Calculated properties

hexagonal titanium aluminum carbide (Ti₂AlC) (P6₃/mmc, hexagonal) (MAX phase, uniaxial tension along [0001], all other stress components relaxed) was studied in r²SCAN, where its interatomic distance of the most elongated Ti-Al neighbor pair at 27.5% strain in tension equals 3.580 Å.